Task: estimate the r2SCAN result for Mn₂TiO₆ (P1, No. 1).
Answer: K_0 180 GPa

Task: estimate the HSE06 result for Li3MgBiSe (R3m).
Answer: computed lowest direct bandgap 1.54 eV

Q: What does TASK give for rock-salt InN (Fm-3m)?
A: The computed min. direct gap minus E_g (TASK mGGA) is 0.86 eV.

Task: estimate the r2SCAN result for HgGa₂S₂ (P6̄m2, No. 187) (carriers: electrons, per-atom: 0.05).
Answer: r2SCAN superconducting transition temperature at a doping of 0.05 electrons per atom 8.2 K, anisotropic T_c at a doping of 0.05 electrons per atom (r2SCAN) 8.5 K, e-ph coupling parameter for 0.05 excess electrons per atom using the r²SCAN functional 0.93 and r2SCAN logarithmically averaged phonon energy ħω_log with 0.05 added electrons per atom 11.7 meV

Q: What does r2SCAN give for calcite-type aluminum orthoborate (R3̄c, No. 167) (temperature: 300)?
A: The r2SCAN BTE lattice thermal conductivity along c at 300 K is 43.07 W m⁻¹ K⁻¹.

Task: estimate the Boltzmann equation in r²SCAN result for zinc gallate (P4₁22, No. 91).
Answer: Wigner coherence term as a fraction of the total lattice thermal conductivity at 300 K (r2SCAN, Boltzmann transport) 3.80 %, κ_ph anisotropy ratio (max/min, 300 K, r2SCAN-BTE) 1.08, minimum over directions of the r2SCAN lattice thermal conductivity (LTC) at 300 K 18.0 W m⁻¹ K⁻¹, r2SCAN BTE mode-averaged phonon linewidth normalized by frequency at 300 K 1.73 % and κ_l,avg (300 K, phonon BTE, r2SCAN) 18.48 W m⁻¹ K⁻¹
Experimentally, ZnGa2O4 (spinel, Fd-3m) has a thermal conductivity of 22.1 W/(m K) (single crystal, 298 K).

Task: estimate the an index that was given by hand result for SrCdZnSb₂ (P3m1, No. 156) (gap: HSE06, wavelength: 365, period: 100, width: 30, height: 150) (remark: a lower bound, with an index that was given by hand).
Answer: polarization extinction ratio (PER) of the wire grid at 365 nm 67.6 dB

Q: What does r2SCAN give for the ZnMnS₂(001) surface (P4̄m2, No. 115)?
A: The E_surf is 0.72 J/m^2.

Q: What does r²SCAN+rVV10 give for SrGeO3 (Pm-3m)?
A: The E_f is -2.53 eV per atom.

Task: estimate the r2SCAN result for Na2Si2O5 (I41).
Answer: low-frequency dielectric constant 4.9

Q: What does Boltzmann equation in PBEsol give for Mg₄NiO₅ (R3̄m, No. 166) (temperature: 300)?
A: The mean relative phonon linewidth at 300 K (BTE, PBEsol) is 0.90 % and the relative contribution of phonon coherences to the lattice thermal conductivity at 300 K (BTE, PBEsol) is 3.00 %.

Q: What does r²SCAN+rVV10 give for Rb₇Na₃Er₄(IO₃)F₂₁ (R3, No. 146)?
A: The energy above the convex hull of competing phases is 37 meV/atom.